Crystal; Method; Zr height above the topmost atoms of the clean surface [Å]; Distance of Zr from the ideal lattice position [Å]; Shortest Zr–Mo distance [Å]; Shortest Zr–Si distance [Å]; Zr Bader charge [e]; Largest shift in a host atom's position [Å]
single Zr_Si defect 4.4 Å beneath the Si-terminated t-MoSi2(112) surface; rev-vdW-DF2; -3.89; 0.46; 2.59; 2.68; 1.22; 0.54